Calculated properties

Q: What does PBEsol give for O12RbZr6 (space group R-3)?
A: The shear modulus G is 46 GPa and the E is 122 GPa.

Task: estimate the r²SCAN result for N3O3Sc5 (space group Cmcm).
Answer: shear modulus G 81 GPa and E 214 GPa

Q: What does r2SCAN+rVV10 give for Ge3MgSe6 (space group R3)?
A: The shear modulus G is 20 GPa and the E is 49 GPa.

Q: What does r2SCAN+rVV10 give for AcNbO4 (space group P2/c)?
A: The shear modulus G is 50 GPa and the E is 133 GPa.